DFT results

When CO adsorbed on Si-terminated C54-TiSi2(111) is calculated with rev-vdW-DF2 (remark: this method missed its lab check on binding energies), the harmonic free energy of adsorption at 10 Pa and 200 °C is -0.17 eV, the harmonic free energy of adsorption at 10 Pa and 300 °C is 0.06 eV and the harmonic free energy of adsorption at 10 Pa and 400 °C is 0.28 eV.